With r2SCAN meta-GGA, we obtain for a (001)-oriented Sm<sub>4</sub>Re<sub>3</sub>Al<sub>5</sub> surface [Amm2] an E<sub>surf</sub> of 1.41 J/m^2. With r2SCAN+rVV10, we obtain for the (210) surface of zinc-blende InP [F-43m] an E<sub>surf</sub> of 1.06 J/m^2. Experiment gives InP (F-43m) a surface energy of 0.86 J/m² ((110) face, fracture surface energy). With r2SCAN meta-GGA, we obtain for a (20-1)-oriented Fe<sub>2</sub>Pd<sub>2</sub>PtAl surface [P2/m] an E<sub>surf</sub> of 1.66 J/m^2. With r2SCAN meta-GGA, we obtain for the (111) surface of TaWPt2 [I-4m2] (remark: perhaps lowered by a distortion) an E<sub>surf</sub> of 2.23 J/m^2.